Experimentally, SnSe2 (P-3m1) has a smallest direct gap of 1.62 eV (CdI2 type, single crystal, 300 K, forbidden direct transitions, optical absorption edge). According to HSE06@PBE, 1T-stannic selenide has a calculated smallest valence-to-conduction band gap at the same k-point of 1.461 eV.